Compound, Space group, System, Theory, Result
GaMn2Si, Pmn2_1, spins alternating (100) planes, r2SCAN meta-GGA, electronic density of states near the Fermi level (within about 0.2 eV) 0.432 states/eV per atom; maximum atom-resolved spin moment 2.851 μB
Co2AgAl, Fm-3m, -, DFT (PBEsol), "electronic density of states near the Fermi level (within about 0.2 eV) 1.266 states/eV per atom; average Fermi velocity 2.116 10⁵ m/s; spin polarisation of the electronic states near the Fermi level -67.60 %; maximum atom-resolved spin moment 0.710 μB; intraband plasma frequency ωp (isotropic average) 4.465 eV; product of resistivity and electron mean free path, averaged over directions 8.796 10⁻¹⁶ Ω m²"
IrLa2Sn4, Amm2, +3% biaxial strain in the (010) plane, WC, electronic density of states near the Fermi level (within about 0.2 eV) 0.537 states/eV per atom
ordered W0.5Mo0.5Si2, Cmmm, +1.5% biaxial strain in the (100) plane, DFT (PBE), electronic density of states near the Fermi level (within about 0.2 eV) 0.089 states/eV per atom